Simulation summary

When a neutral lanthanum vacancy defect (VLa) in La2Ni3AuAs4 [P-4m2, tetragonal] (30 atoms per supercell) is calculated with HSE06, the density of states within about 0.4 eV of the Fermi energy is 0.358 states/eV per atom. When a neutral Au vacancy (site 1 of 2) in Ca8PdAu5 [I-4] (28-atom cell) is calculated with TM, the density of states within about 0.4 eV of the Fermi energy is 0.566 states/eV per atom. When a substitutional lead impurity at the nickel site (PbNi) in gamma′-Ni3Al (1 of 24 replaced) is calculated with PBEsol, the density of states within about 0.4 eV of the Fermi energy is 0.931 states/eV per atom, the spin polarization near E_F is -6.89 % and the largest atomic spin magnetic moment is 0.103 Bohr magnetons. We ran PBEsol on W substituting for V (next to 4 Al and 8 V) in V5Al3 [C2/m] (1 in 20) and found that its density of states within about 0.4 eV of the Fermi energy is 0.872 states/eV per atom. We ran SOGGA on Mg2Y3Au3In [Cm, monoclinic] and found that its density of states within about 0.4 eV of the Fermi energy is 0.664 states/eV per atom. We ran WC on a substitutional iridium impurity at the gold site (IrAu) in β-Ti3Au (1 of 8 replaced) and found that its density of states within about 0.4 eV of the Fermi energy is 1.151 states/eV per atom. We ran r2SCAN on a neutral manganese vacancy defect (VMn) in MnCo4In [F-43m, cubic] (24 atoms per supercell) and found that its density of states within about 0.4 eV of the Fermi energy is 0.831 states/eV per atom, its spin polarization near E_F is -58.76 %, its total spin magnetic moment of the cell is 39.78 Bohr magnetons and its largest atomic spin magnetic moment is 3.854 Bohr magnetons. We ran r2SCAN+SOC on a substitutional copper impurity at the ruthenium site (CuRu) in RuO2 [Pa-3, cubic] (1 of 8 replaced) and found that its density of states within about 0.4 eV of the Fermi energy is 0.567 states/eV per atom.